DFT results

formula & symmetry & case & method & remark & result \\
\hline
Si₄O₅N₂ in non-crystalline form & - & one Kr atom, one amorphous cell, at its Si6N1O5 ring bottleneck, nearest atom 1.96 Å from the center in the gas-free matrix, minimum penetrant–matrix distance Kr–O 2.61 Å & r²SCAN+rVV10 & a learned potential made the glass & length of the hop over the barrier 7.7 Å; largest net move of an atom of the glass in the hop over the barrier 0.3 Å; barrier of that single hop from its shallower side (at coarser settings) 2.67 eV; barrier of that single hop from its deeper side (at coarser settings) 3.31 eV \\
amorphous SiO₂ with 4.1 OH/nm² & - & reaction [C2H3O2]* + MoF6 → F* + [C2H3O2]MoF5 at a full inhibitor layer of acetic acid (bound by AcOH + OH* → C2H3O2* + H2O; 3.4 per nm²), 1.45 nm² supercell & optB88-vdW//r²SCAN+rVV10 & not checked against measurements; one patch of a glass that a learned potential made; the separated products may be too high; the slab has a lower form & reaction energy (from the separated reactants to the separated products) -0.01 eV \\
aqueous-phase conversion of [Cu(C₆H₅O₂)(H₂O)₃]⁺ to [Cu(C₆H₄O₂)(H₂O)₂] with release of H₂O and H⁺ & - & ligand, in any protonation state: catecholate & ωB97M-V/SMD//B3LYP-D4 with 12 explicit outer waters & this method missed its lab check; the method's mean absolute error on like measurements is 1.6 log units; a structure keeps a stray imaginary mode; a ligand is largely a radical, so the oxidation state is only formal & pKa at 25 °C 6.7; standard Gibbs energy of reaction at 25 °C 38.3 kJ/mol \\
initially clean RuAl(110) after adsorption of 8.0 S atoms per nm² & - & 1.00 nm² surface cell & RPBE//r²SCAN+rVV10 & r2SCAN+rVV10 missed its lab check on level shifts; r2SCAN+rVV10's magnetism here may be an artefact & work function 5.26 eV; change in work function from the unmodified surface 0.68 eV \\
one W atom on free-standing monolayer 1H-WSe2 with two neighbouring Se vacancies in the upper face & - & - & HSE06+rVV10 on r²SCAN+rVV10 geometries & not checked against measurements; from below, a trap on the path costs more to leave; leaving the opening costs more & barrier to pass through the sheet from where it lands (from above) 1.53 eV \\
*Ti(NH₂)I₄ → *Ti(NH)I₄ + *H on the N/Ti-terminated TiN(100) facet & - & - & optB88-vdW//rev-vdW-DF2 & the same calculation in rev-vdW-DF2 missed its lab check & activation barrier from the adsorbed reactant 1.26 eV \\
low-density non-crystalline InGaZnO₄ (mass density 5.24 g/cm³) & - & 13 O atoms (those within 4 Å of the defect) at an O vacancy holding one H (charge +1; as H on metal; the missing O was bonded to 2 In, 1 Ga and 1 Zn; nearest metals Ga at 1.8 Å, Zn at 2.0 Å, In at 2.5 Å, In at 3.1 Å and In at 3.7 Å) & DFT (r2SCAN) & not checked against measurements; a learned potential made the glass; without the cell's charged background, about 0.2 eV higher per unit of positive charge & mean initial-state O 1s binding-energy shift (relative to the same atoms without the defect) -0.06 eV \\
gaseous Zn(OH)(iPr-amd)⁺ & - & doublet, cation of: (N,N'-diisopropylacetamidinato)(hydroxo)zinc & ωB97X-D3(BJ) & - & zero-point energy 7.011 eV \\
cubic SiC (3C, F-43m) doped with 7.6×10²⁰ cm⁻³ Sn (1.56% of the C sites) & - & neutral dopants in a periodic supercell, lattice constants fixed at the undoped r2SCAN values, -43m site symmetry & DFT (r2SCAN) & not checked against measurements & mean nearest-neighbor distance of Sn 2.270 Å; displacement of Sn from the lattice site 0.00 Å; mean nearest-neighbor distance of the replaced atom in the undoped host 1.887 Å \\
the first transition state in the aqueous cleavage of the Si-Ge bond of Si(GeH3)F2-GeH3 (a cluster model of SiGe) by OH⁻ & - & 3 further explicit waters, etchant at 1 mol/L, associative path; at this point: Si-O forms and 2 H transfers & ωB97M-V/SMD//B3LYP-D4 & - & Si-Ge Wiberg bond order (bond to the leaving group) 0.94; intrinsic atomic orbital charge on the central Si 1.21 e; intrinsic atomic orbital charge on the leaving Ge 0.19 e; Si-O Wiberg bond order (forming bond) 0.12 \\
monoclinic polymorph of HfO₂ (space group P21/c) & - & in-plane lattice fixed to the polar phase's (101) plane at +2% biaxial strain, most stable orientation of this phase & DFT (LDA) & not checked against measurements & energy relative to the polar Pca21 film 18.9 meV per formula unit \\
reaction Ir(MeCp)(chd)(g) + 3/4 HCHO(g) → Ir(s) + cyclo[C(CH2)CHCHCHCH](g) + C6H6(g) + 3/4 CH4(g) + 3/4 H2O(g) & - & chd: 1,3-cyclohexadiene & r²SCAN+rVV10//rev-vdW-DF2 & this method missed its lab check, putting depositions too far uphill & electronic reaction energy -1.05 eV; reaction free energy with each gas at 1 bar (200 °C) -2.41 eV; reaction free energy with each gas at 1 bar (300 °C) -2.68 eV; reaction free energy with each gas at 1 bar (400 °C) -2.94 eV \\
interstitial O₂ in amorphous InGaZnO_x (In:Ga:Zn = 4:1:1) & - & averaged over void-adjacent sites & DD-PBE0 & a learned potential made the glass; not checked against measurements, and a related check on crystals missed & transition level below conduction band (0/-2) 0.79 eV; transition level below conduction band (0/-1) 0.89 eV; transition level below conduction band (-1/-2) 0.68 eV \\
zinc-blende InP & F-43m & Ge on P's site, with the pure elements as reservoirs & hybrid DFT (HSE06) & not checked against measurements & formation energy with Fermi level in mid gap 1.60 eV; most stable charge with Fermi level in mid gap -1 e; formation energy with Fermi level at valence band top (charge 0) 1.93 eV; formation energy with Fermi level at valence band top (charge -1) 2.30 eV \\
thermal ALD of CoSi₂ on Si-terminated CoSi₂(111) using Co(CH₂CHCH₂)(CO)₃ and then Si₂H₆ & - & doses: 10 Pa for 2 s then 100 Pa for 10 s, with 5 s purges & a mean-field microkinetic model on r²SCAN+rVV10//rev-vdW-DF2 (worse than guessing on published processes) & this model missed its lab check; growth from the precursor alone may be false; the model has no sink for the precursor's carbon, so any that stays limits growth; no growth of CoSi2, with solid C favoured; that may be false, as this functional puts deposition too far uphill & net Co growth per cycle (200 °C) 0.14 atoms/nm²; net Si growth per cycle (200 °C) 0.29 atoms/nm² \\
S-doped Rh Σ5 (210)[001] symmetric tilt grain boundary (fcc) & - & one impurity atom per 0.81 nm² & RPBE & only its sign in r2SCAN was checked against measurements & Rice-Wang change in the work of separation per solute atom (negative if embrittling) (solute at its most stable site on either fracture surface) -1.89 eV \\
NiSi2 & - & (112) surface, fluorite structure, unreconstructed, terrace ending in a whole Si-Ni-Si layer, vicinal to (111), third lowest-energy edge termination in PBEsol at midway chemical potentials, whose least coordinated atom is Ni with 4 neighbours, with 1 fewer Si atom per period than the crystal and its terraces would have & LDA on rescaled PBEsol geometries & not checked against measurements & surface energy (chemical potentials midway between the pure elements' limits) 1.7 J/m2 \\
breakup of surface-bound SiI₂ into surface-bound SiI and I fragments on (021)-oriented, Si-terminated C49 TiSi₂ (crystal axes chosen so that a < c < b) & - & - & rev-vdW-DF2 & this method missed its lab check; the saddle has no imaginary mode on a rigid slab & energy of the transition state relative to the gas-phase reactant -2.36 eV \\
Br loss from SiBr₃N(CH₃)₂* to give SiBr₂N(CH₃)₂* and Br* on the Si-terminated (210) facet of TiSi (axis convention b < c < a) & - & - & harmonic transition-state theory on RPBE//rev-vdW-DF2 & the saddle is mainly another motion than the bond's breaking; the reactant is unbound in this method, so this means little & log10 of the forward rate constant in s⁻¹ (200 °C) 4.8; log10 of the forward rate constant in s⁻¹ (300 °C) 5.9; log10 of the forward rate constant in s⁻¹ (400 °C) 6.7 \\
gaseous IrI2 & - & name: iridium diiodide & ωB97M-V//ωB97X-D3(BJ) & - & Ir 5d share of the orbital emptied by vertical ionization 58 %; Ir 6s share of the orbital emptied by vertical ionization 35 %; I 5p share of the orbital emptied by vertical ionization 7 %; root-mean-square radius of the orbital emptied by vertical ionization 1.4 Å \\
gaseous TeHF⁺ & - & doublet, cation of: fluorohydridotellurium & ωB97X-D3(BJ) & - & Te-H distance 1.664 Å; Te-F distance 1.840 Å; F-Te-H angle 94 degrees \\
CO on Si-terminated tetragonal MoSi₂(112) with 12.1 preadsorbed O atoms per nm² & - & surface cell area 1.24 nm² & optB88-vdW//rev-vdW-DF2 & the same calculation in rev-vdW-DF2 missed its lab check on clean surfaces; the surface itself rearranges; the layer has a lower arrangement that the search missed; may include a further rebuilding of the surface & adsorption energy (negative if bound) -0.72 eV; change in adsorption energy from the clean surface (positive if weaker) 0.02 eV \\
diamond cubic Si & - & carbon at a substitutional site complexed with indium at a substitutional site, energetically preferred configuration in each charge state & hybrid DFT (HSE06) & - & transition level above valence band (0/-1) 0.09 eV; pressure coefficient of the transition level's height above the valence band (0/-1) -4 meV/GPa; pressure coefficient of the transition level's depth below the conduction band (0/-1) -14 meV/GPa \\
Nd-doped α-PbO₂-type TiO₂ (2 Nd_Ti + 1 V_O per 16 f.u.) & - & lowest-energy configuration found, zero stress & DFT (LDA) & the same calculation in r2SCAN+rVV10 missed its lab check; the rutile cell is partly reconstructed; the rutile cell can't hold a distortion that may lower it; the α-PbO2-type cell is partly reconstructed; these methods wrongly put other TiO2 phases below rutile; the α-PbO2-type cell's phonons weren't tested & energy relative to the rutile phase -107.0 meV per formula unit \\
gas-phase dissociative electron attachment e⁻ + InH2Ph → InH2⁻ + Ph & - & - & PBE0-D3(BJ)//ωB97X-D3(BJ) & not checked against measurements & thermochemical threshold energy at 0 K 1.75 eV \\
amorphous TiO₂ with 4.1 OH/nm² & - & reaction O-H* + HfCp2Cl2 → O-Hf(C5H5)Cl2* + CpH (with further changes of bonds; HfCp2Cl2 = dichlorobis(cyclopentadienyl)hafnium), in-plane cell area 1.46 nm², pressure of the gas 10 Pa & transition-state theory on HSE06-D3(BJ)//r²SCAN+rVV10 & r2SCAN+rVV10 missed its lab check on sticking probabilities; one patch of a glass that a learned potential made; other bonds change too; with estimated vibrations & log10 of the net rate per site in s⁻¹, ignoring competing reactions (150 °C) 3.5; log10 of the net rate per site in s⁻¹, ignoring competing reactions (250 °C) 4.0; log10 of the net rate per site in s⁻¹, ignoring competing reactions (350 °C) 3.7; log10 of the net rate per site in s⁻¹, ignoring competing reactions (450 °C) 3.1 \\
the aqueous oxidation of the Ge-H bond of Ge(GeH3)2(SiH3)-H (a cluster model of SiGe) by HO2⁻ & - & 3 further explicit waters, etchant at 1 mol/L, one-step oxidation & ωB97M-V/C-PCM//B3LYP-D4 & this method missed its lab check; probably too high, as this functional overestimates saddles with a long O-O bond & Gibbs energy of the transition state relative to the separated reactants (Ge-O forms, H-O forms, Ge-H breaks and O-O breaks, 25 °C) 134.0 kJ/mol \\
wurtzite AlN with Be on 12.5% of the cation sites and Hf on 12.5% of the cation sites & - & stress-free, one quasi-random Al36Be6Hf6N48 cell & DFT (r2SCAN) & the same calculation in r2SCAN+rVV10 missed its lab check; linear only in small fields & electromechanical coupling kt² 11.3 % \\
N1 Zr1 & Fm-3m, cubic & C at a vacancy trap on the Zr sublattice & DFT (r2SCAN) & not checked against measurements & log10 of the vacancies per host atom needed to trap half of the C (100 °C) -11.9; log10 of the vacancies per host atom needed to trap half of the C (400 °C) -6.6; log10 of the vacancies per host atom needed to trap half of the C (800 °C) -4.1 \\
amorphous oxide with a metal composition of In:Ga:Zn = 1:1:4 & - & Ga atom (neighbours O at 1.82, 1.89, 1.89, 2.04 and 2.09 Å; nearest metal Zn at 2.84 Å; 2.35 Å from the defect) at interstitial H (charge 0; as H on metal; nearest metals Zn at 1.8 Å, Zn at 2.1 Å, Ga at 2.4 Å, Zn at 2.4 Å and Zn at 2.9 Å) & DFT (r2SCAN) & a learned potential made the glass; this method's Ga and In couplings were 30 to 70% too small in two measured radicals; the isotropic part lacks core polarization; this form is never the stable one in HSE06 & isotropic ⁶⁹Ga hyperfine coupling -50.5 MHz; principal ⁶⁹Ga hyperfine value (smallest in size) -49.5 MHz; principal ⁶⁹Ga hyperfine value (middle in size) -50.1 MHz; principal ⁶⁹Ga hyperfine value (largest in size) -52.0 MHz \\
Cl-terminated Si₀.₅Ge₀.₅(100)-(2×1) (one Cl per dimer atom) & - & one impact of a neutral 25 eV Ar atom, incident along the normal, aimed at a point 0.1 Å from the middle of the widest gap between the top atoms, on a line that passes 1.85 Å from Ge 1.2 Å below the top and 0.23 Å from Ge 2.5 Å below the top, slab at 0 K & r²SCAN+rVV10 on r²SCAN geometries & not checked against measurements; one trajectory, not a mean & lasting energy change (of the relaxed slab and whatever left it, at rest, over the untouched slab and the free projectile) 6.58 eV \\
β-Si₃N₄(0001) slab capped with 6.0 NH₂/nm² and 6.0 NH/nm² & - & etch step (*N)2(*NH)SiBr + HF(g) → (*N)2(*NH)SiF + HBr(g) (HF replacing Br), 1.50 nm² surface cell & rev-vdW-DF2//r²SCAN+rVV10 & r2SCAN+rVV10 missed its lab check on barriers & activation barrier (from the adsorbed state) 1.41 eV; transition-state energy (relative to the separated reactants) 0.72 eV; reverse barrier (from the adsorbed products) 1.56 eV \\